Within r²SCAN+rVV10, from the Fermi surface, shandite-type Rh3In2S2 is found to have a mean plasma frequency of 3.10 eV.
Within r²SCAN+rVV10, from the Fermi surface, orthorhombic Na4As3 (space group Cmcm) is found to have a mean plasma frequency of 1.89 eV.
cubic TaMo3 (space group Fm-3m) was studied in r²SCAN, from the Fermi surface, where its mean plasma frequency equals 7.25 eV.
Within r²SCAN+rVV10, from the Fermi surface, orthorhombic Ta3AlC (space group Cmcm) is found to have a mean plasma frequency of 3.63 eV.
rhombohedral TlHfTe2 (space group R-3m) was studied in r²SCAN+rVV10, from the Fermi surface, where its mean plasma frequency equals 3.42 eV.
Within r²SCAN, from the Fermi surface, hexagonal TiAl3C3 (space group P6_3/mmc) is found to have a mean plasma frequency of 3.75 eV.
hexagonal HfGe2 (space group P6_222) was studied in r²SCAN, from the Fermi surface, where its mean plasma frequency equals 5.28 eV.
Within r²SCAN, from the Fermi surface, tetragonal Zr3Si2 (space group P4/mbm) is found to have a mean plasma frequency of 3.54 eV.
Within r²SCAN, from the Fermi surface, Y4Ni3Ge (space group Pmm2) is found to have a mean plasma frequency of 2.91 eV.
Within r²SCAN+rVV10, from the Fermi surface, hexagonal MgRh2 (space group P6_3/mmc) is found to have a mean plasma frequency of 4.83 eV.
Within r²SCAN, from the Fermi surface, tetragonal Nb2Si (space group I4/mcm) is found to have a mean plasma frequency of 3.23 eV.
Within r²SCAN+rVV10, from the Fermi surface, rhombohedral Bi2Ge3S6 (space group R3m) is found to have a mean plasma frequency of 1.34 eV.
Within r²SCAN+rVV10, from the Fermi surface, monoclinic IrBi2 (space group P2_1/c) is found to have a mean plasma frequency of 1.13 eV.
Within r²SCAN, from the Fermi surface, TaPt2 (space group Cmcm) is found to have a mean plasma frequency of 4.33 eV.
Within r²SCAN, from the Fermi surface, rhombohedral YZrN2 (space group R-3m) is found to have a mean plasma frequency of 6.07 eV.
triclinic Li4Ta3TeO12 (space group P1) was studied in r²SCAN, from the Fermi surface, where its mean plasma frequency equals 1.80 eV.
trigonal RhAuSn2 (space group P-3m1) was studied in r²SCAN, from the Fermi surface, where its mean plasma frequency equals 6.91 eV.
Within r²SCAN, from the Fermi surface, cubic Zr3NbC4 (space group Pm-3m) is found to have a mean plasma frequency of 4.85 eV.
tetragonal Sc3Pt2 (space group I4/mmm) was studied in r²SCAN+rVV10, from the Fermi surface, where its mean plasma frequency equals 5.04 eV.
Within r²SCAN+rVV10, from the Fermi surface, monoclinic Bi2SbSe4 (space group C2/m) is found to have a mean plasma frequency of 2.67 eV.
Within r²SCAN, from the Fermi surface, SbTe5 (space group P2/m) is found to have a mean plasma frequency of 6.52 eV.
Within r²SCAN, from the Fermi surface, cubic Ti4Ta3Ni (space group Im-3m) is found to have a mean plasma frequency of 5.21 eV.
Within r²SCAN, from the Fermi surface, cubic Ag3Al (space group Fm-3m) is found to have a mean plasma frequency of 8.92 eV.
orthorhombic TiSCl (space group Pmmn) was studied in r²SCAN+rVV10, from the Fermi surface, where its mean plasma frequency equals 1.73 eV.
monoclinic Na3Sn4S8 (space group P2/m) was studied in r²SCAN+rVV10, from the Fermi surface, where its mean plasma frequency equals 1.58 eV.
Within r²SCAN, from the Fermi surface, tetragonal Zr4RuPd (space group P4/mcc) is found to have a mean plasma frequency of 2.43 eV.
Within r²SCAN, from the Fermi surface, tetragonal Sc2Co (space group I4/mcm) is found to have a mean plasma frequency of 2.35 eV.
Within r²SCAN, from the Fermi surface, Sc3CoC4 (space group Immm) is found to have a mean plasma frequency of 2.27 eV.
Within r²SCAN+rVV10, from the Fermi surface, FeB-type YPt (space group Pnma) is found to have a mean plasma frequency of 3.86 eV.
Within r²SCAN, from the Fermi surface, monoclinic Zr2NiCu (space group P2_1/m) is found to have a mean plasma frequency of 2.66 eV.
Within r²SCAN, from the Fermi surface, orthorhombic Ho2Ir2Si (space group Immm) is found to have a mean plasma frequency of 4.43 eV.
LiCa3Te4 (space group Pm-3m) was studied in r²SCAN+rVV10, from the Fermi surface, where its mean plasma frequency equals 1.93 eV.